Computed values

| Formula | Space group | Method | Result | observed |
|---|---|---|---|---|
| NbVMn$_4$ | F$\bar{4}$3m, no. 216 | PBEsol | volume 12.1 Å³ per atom | - |
| Ca2SnS4 | Cmcm | r2SCAN+rVV10 | magnetic moment 0.00 μB per atom | - |
| GeS2 | I-42d | DD-r2SCANH with spin-orbit coupling | calculated band gap 3.49 eV | GeS2 (phase not stated): band gap 3.4 eV |
| ilmenite-type LiAsO3 | R-3 | HSE06 | calculated band gap 5.85 eV | - |